At the HSE06+D3(BJ) level, PtTiNb<sub>2</sub>S<sub>8</sub> (P3m1) (at 3 GPa) shows a calculated E<sub>g</sub> of 0.00 eV. At the HSE06 hybrid DFT level, VNi (P4/nmm) shows a calculated E<sub>g</sub> of 0.00 eV. At the PBEsol+DMFT level, RuPd3Co2 (P3m1) shows a calculated E<sub>g</sub> of 0.00 eV. According to HSE06@PBE, CdHgZn<sub>2</sub>Te<sub>4</sub> (Cm) has a calculated E<sub>g</sub> of 1.10 eV. According to r2SCAN+SOC, Sc<sub>2</sub>MnGa (P4/mmm) has a calculated E<sub>g</sub> of 0.00 eV. According to PBEsol+U, ScNb<sub>2</sub>Al<sub>4</sub> (I4/mmm) (on the lattice of LuNb2Al4) has a calculated E<sub>g</sub> of 0.00 eV. According to r2SCAN meta-GGA, ZnAuSb (P6<sub>3</sub>mc) (+1.5% biaxial strain in the (0001) plane) has a calculated E<sub>g</sub> of 0.00 eV. At the mTASK level, Cd<sub>3</sub>Hg<sub>2</sub>S<sub>4</sub>Te (Imm2) shows a calculated E<sub>g</sub> of 1.06 eV. At the BEEF-vdW level, Ba3Ga4Ge2 (C2/m) (-1.5% biaxial strain in the (001) plane) shows a calculated E<sub>g</sub> of 0.00 eV. According to r2SCANh, Na<sub>2</sub>LiRhH<sub>6</sub> (P-3m1) has a calculated E<sub>g</sub> of 3.96 eV. According to r2SCAN+rVV10, C3H6CrN2O6 (P21/m) has a calculated E<sub>g</sub> of 1.55 eV. At the HSE06@PBE level, Zn<sub>6</sub>SSe<sub>2</sub>Te<sub>3</sub> (Pm) shows a calculated E<sub>g</sub> of 1.86 eV. According to HSE06 hybrid DFT, tungsten tetrabromide oxide (WOBr<sub>4</sub>) (I4) (-2.25% biaxial strain in the (001) plane, other dimensions held) has a calculated E<sub>g</sub> of 1.70 eV. According to SCAN+rVV10, ZrMnPt<sub>2</sub> (P4/mmm) has a calculated E<sub>g</sub> of 0.00 eV. At the GGA-PBEsol level, lutetium orthotantalate (LuTaO<sub>4</sub>) (I4<sub>1</sub>/amd) shows a calculated E<sub>g</sub> of 4.18 eV. As measured, CdCu2GeSe4 (α, stannite type, I-42m) has a band gap of 1.29 eV. At the r2SCAN meta-GGA level, kesterite CdCu<sub>2</sub>GeSe<sub>4</sub> (I-4) shows a calculated E<sub>g</sub> of 0.16 eV.